Formula & Symmetry & Method & Theoretical minimum direct gap minus fundamental gap from G0W0, excluding exciton binding [eV] \\
\hline
zircon-type YPO$_4$ & - & G0W0@r2SCAN & 0.04 \\
monoclinic lithium tin selenide LiSnSe$_2$ & Cm, monoclinic & G0W0@r2SCAN & 0.14 \\
tetragonal CaB$_2$C$_2$ & I4/mcm, tetragonal & G0W0@r2SCAN & 0.59 \\
Y2P4O13 & C2/c & G0W0@r2SCAN & 0.02 \\